First-principles data

[DFT-HSE06] beta-Ga2O3, O interstitial, charge +1, spin 1/2, about C1 symmetry, nucleus: O with 3 Ga at 1.84 to 1.94 Å, 2.54 Å from the atom with the most spin: PAW-sphere p spin population of the atom = 0.024 electrons
[DFT-HSE06] α-quartz SiO2 (space group P3221), As on Si's site next to C on O's site, charge 0, spin 1/2, about C1 symmetry, nucleus: O with 1 C at 1.35 Å and 1 Si at 1.64 Å, 1.35 Å from the atom with the most spin: PAW-sphere p spin population of the atom = 0.082 electrons
[DFT-HSE06] monoclinic ZrO2, N-H pair (N_O–H_i), charge +1, spin 1/2, on the O site with 3 Zr at a mean 2.09 Å, about C1 symmetry, nucleus: O with 3 Zr at 2.07 to 2.15 Å, 2.67 Å from the atom with the most spin (remark: this charge is never the stable one): PAW-sphere p spin population of the atom = 0.015 electrons
[DFT-HSE06] hafnon (HfSiO4), Si on the Hf site, charge -1, spin 1/2, about C1 symmetry, nucleus: O with 1 Si at 1.60 Å and 1 Hf at 2.15 Å, 2.41 Å from the atom with the most spin: PAW-sphere p spin population of the atom = 0.039 electrons